First-principles data

- breaking of the Si-N bond in a cluster model of SiCN, SiF3-N(CH3)SiH3, on reaction with H3PO4 in the aqueous phase, 1 M etchant, 3 more waters treated explicitly, associative channel: ωB97M-V/SMD//B3LYP-D4 (remark: this method missed its lab check; rough, as its top isn't a saddle; ωB97M-V's Si-N barriers are far below those from measured etch rates) gas-phase electronic component of the free-energy barrier at 25 °C 72.8 kJ/mol, contribution of implicit solvation to the free energy of activation at 25 °C -1.4 kJ/mol, vibrational zero-point term in the activation Gibbs energy at T = 25 °C -13.9 kJ/mol, thermal contribution to the activation enthalpy (excluding zero-point energy) at 25 °C 3.7 kJ/mol, contribution of the entropy of activation to ΔG‡ at 25 °C (−TΔS‡) -12.1 kJ/mol
- bare diamond(100), with symmetric dimers (2×1), etch step CHF3(g) → CF2 (near the surface, with no covalent bond to it) + F (on 1 C) + H (on 1 C) (CHF3 breaking its C-F bond), 1.01 nm² cell: r²SCAN+rVV10 (remark: other bonds change too; r2SCAN+rVV10's magnetism here may be an artefact; charges from the smooth valence density) overall Bader (AIM) charge on the atoms of gas-phase origin at the TS geometry 0.01 e
- Janus monolayer of TaOClI (NbOI2-type) with Cl facing up and I facing down, polar initial guess, then relaxed: r2SCAN (remark: not checked against measurements; it has no polar well) valence band edge referenced to the upper vacuum level -6.071 eV, CBM energy referenced to the top-surface vacuum level -4.929 eV
- O at an interstitial site in amorphous In-Ga-Zn oxide (In:Ga:Zn = 2:1:1 at. ratio), site hosting a peroxide (O₂²⁻) unit at defect charge 0, one O lying 2.12 and 2.22 Å from two In atoms, the other 2.01 Å from Zn and 2.16 Å from In: r2SCAN (remark: a learned potential made the glass; not checked against measurements, and a related check on crystals missed; the RPA puts such levels lower in energy; one site in one model) transition level (2-/0) below Ec 0.19 eV
- 4H-SiC (P63mc), Sc on Si's site next to interstitial H, in its lowest form at each charge: r2SCAN (remark: not checked against measurements) relaxation volume in charge state 0 11.0 Å3, dE_f/dε for biaxial strain in the (001) plane, tension positive, q = 0 -328 meV/%, minimum ∂E_form/∂ε over orientations, uniaxial tension along [100] with lateral relaxation, charge state 0 -140 meV/%, rate of change of the formation energy with uniaxial-stress tensile strain along [100], q = 0, highest value over orientations -127 meV/%
- platinum interstitial in hydrogenated silicon nitride glass (SiN:H), 20 at.% hydrogen, mean over the most stable site of each cell: DD-PBE0 on r²SCAN geometries (remark: not checked against measurements; the glass is a bond-switching model; charge or spin leaves the guest in some cells; this method may prefer other sites; the guest binds to a flaw of the glass in some cells) transition level (2+/4+) above Ev 0.62 eV
- zinc-blende GaAs (F-43m), Be on Ga's site next to Si on Ga's site, charge 0, Cs symmetry, local vibrational mode: the 5th highest of 6: r2SCAN mode kinetic energy fraction on the defect Si 0.82, KE(As)/KE(mode) for As at 2.40 Å from defect Si (higher ratio of 2 such atoms) 0.07, kinetic energy distribution (KED) fraction for the more weakly contributing of 2 As atoms located 2.40 Å from the defect Si 0.07, tilt of the defect Si atom's oscillation direction away from ⟨110⟩ 0 deg
- extra O atom at an interstitial site near the amorphous Al2O3/amorphous In3GaZn2O8 interface, 2.9 Å into the amorphous Al2O3 from interface 2, bonded to 2 Al + 1 In at charge +2, bonded to 2 Al + 1 Zn at charge -2, Fermi level at the VBM of amorphous In3GaZn2O8, against O2 molecules: HSE06 (remark: one site in one model; includes a wider rearrangement of the stack; not converged with the cell's size; its depth differs with its charge; not checked against measurements) defect formation energy in charge state -2 4.08 eV